DFT results

Task: estimate the r2SCAN result for TiNi2Rh (space group P4/mmm).
Answer: σ_abs/V for a small spherical nanoparticle in water at λ = 400–700 nm 6.7 μm²/μm³ and σ_abs/V for a small spherical nanoparticle in water at λ = 700–1350 nm 2.0 μm²/μm³

Q: What does r2SCAN give for VRh6Ir (space group P4/mmm)?
A: The σ_abs/V for a small spherical nanoparticle in water at λ = 400–700 nm is 6.0 μm²/μm³ and the σ_abs/V for a small spherical nanoparticle in water at λ = 700–1350 nm is 2.0 μm²/μm³.

Q: What does r²SCAN+rVV10 give for Ti2NbSe6 (space group C2/m)?
A: The σ_abs/V for a small spherical nanoparticle in water at λ = 400–700 nm is 16 μm²/μm³ and the σ_abs/V for a small spherical nanoparticle in water at λ = 700–1350 nm is 5.9 μm²/μm³.

Task: estimate the r2SCAN result for Au3InSb (space group Cmcm).
Answer: σ_abs/V for a small spherical nanoparticle in water at λ = 400–700 nm 18 μm²/μm³ and σ_abs/V for a small spherical nanoparticle in water at λ = 700–1350 nm 4.5 μm²/μm³

Q: What does r2SCAN give for L21 Ru2TaAl?
A: The σ_abs/V for a small spherical nanoparticle in water at λ = 400–700 nm is 5.1 μm²/μm³ and the σ_abs/V for a small spherical nanoparticle in water at λ = 700–1350 nm is 1.5 μm²/μm³.

Q: What does r2SCAN give for CaNiZn (space group Imma)?
A: The σ_abs/V for a small spherical nanoparticle in water at λ = 400–700 nm is 23 μm²/μm³ and the σ_abs/V for a small spherical nanoparticle in water at λ = 700–1350 nm is 6.0 μm²/μm³.

Q: What does r2SCAN give for ZrTi2Ni (space group Cmcm)?
A: The σ_abs/V for a small spherical nanoparticle in water at λ = 400–700 nm is 12 μm²/μm³ and the σ_abs/V for a small spherical nanoparticle in water at λ = 700–1350 nm is 3.7 μm²/μm³.

Task: estimate the r2SCAN result for Hf2FeRu (space group P4/mmm).
Answer: σ_abs/V for a small spherical nanoparticle in water at λ = 400–700 nm 10 μm²/μm³ and σ_abs/V for a small spherical nanoparticle in water at λ = 700–1350 nm 4.9 μm²/μm³

Task: estimate the r2SCAN result for WRhIr4 (space group Cmmm).
Answer: σ_abs/V for a small spherical nanoparticle in water at λ = 400–700 nm 7.2 μm²/μm³ and σ_abs/V for a small spherical nanoparticle in water at λ = 700–1350 nm 2.6 μm²/μm³

Task: estimate the r2SCAN result for Sr3LaAl8 (space group P3m1).
Answer: σ_abs/V for a small spherical nanoparticle in water at λ = 400–700 nm 16 μm²/μm³ and σ_abs/V for a small spherical nanoparticle in water at λ = 700–1350 nm 5.2 μm²/μm³

Task: estimate the r2SCAN result for SrRhSn5 (space group P4/mmm).
Answer: σ_abs/V for a small spherical nanoparticle in water at λ = 400–700 nm 13 μm²/μm³ and σ_abs/V for a small spherical nanoparticle in water at λ = 700–1350 nm 3.6 μm²/μm³

Task: estimate the r2SCAN result for MgZrAu4 (space group Cmmm).
Answer: σ_abs/V for a small spherical nanoparticle in water at λ = 400–700 nm 12 μm²/μm³ and σ_abs/V for a small spherical nanoparticle in water at λ = 700–1350 nm 7.6 μm²/μm³

Q: What does r2SCAN give for NiGeTe (space group P21/c)?
A: The σ_abs/V for a small spherical nanoparticle in water at λ = 400–700 nm is 9.6 μm²/μm³ and the σ_abs/V for a small spherical nanoparticle in water at λ = 700–1350 nm is 3.2 μm²/μm³.

Task: estimate the r2SCAN result for MnAl2 (space group Cmcm).
Answer: σ_abs/V for a small spherical nanoparticle in water at λ = 400–700 nm 12 μm²/μm³ and σ_abs/V for a small spherical nanoparticle in water at λ = 700–1350 nm 3.6 μm²/μm³

Q: What does r2SCAN give for LaNiPdSn2 (space group P4/nmm)?
A: The σ_abs/V for a small spherical nanoparticle in water at λ = 400–700 nm is 21 μm²/μm³ and the σ_abs/V for a small spherical nanoparticle in water at λ = 700–1350 nm is 7.5 μm²/μm³.

Task: estimate the r2SCAN result for Ba3ScZn4 (space group P4/mmm).
Answer: σ_abs/V for a small spherical nanoparticle in water at λ = 400–700 nm 29 μm²/μm³ and σ_abs/V for a small spherical nanoparticle in water at λ = 700–1350 nm 6.7 μm²/μm³